## Se5S (space group C2/c), temperature: 300
derived from AMSET without the carriers' screening of phonons (r2SCAN's bands fitted to HSE06's, with spin-orbit coupling), and from the phonons' Boltzmann equation (r2SCAN+rVV10) results
n-type zT_max at 600 K with κ_lat extrapolated from 300 K: 2.06

## NaTl6In7S14 (space group R-3), temperature: 600, bands: hse06, carriers: electrons, doping: 19
derived from AMSET without the carriers' screening of phonons (r2SCAN's bands fitted to HSE06's, with spin-orbit coupling), and from the phonons' Boltzmann equation (r2SCAN) results
n-type zT_max at 600 K with κ_lat extrapolated from 300 K: 0.84

## TlCuHfTe3 (space group No. 62)
derived from AMSET without the carriers' screening of phonons (r2SCAN's bands fitted to HSE06's, with spin-orbit coupling), and from the phonons' Boltzmann equation (r2SCAN+rVV10) results
n-type zT_max at 600 K with κ_lat extrapolated from 300 K: 1.83

## CuAu2TaTe4 (space group No. 111), temperature: 300
derived from AMSET without the carriers' screening of phonons (r2SCAN's bands fitted to HSE06's, with spin-orbit coupling), and from the phonons' Boltzmann equation (r2SCAN) results
n-type zT_max at 600 K with κ_lat extrapolated from 300 K: 0.99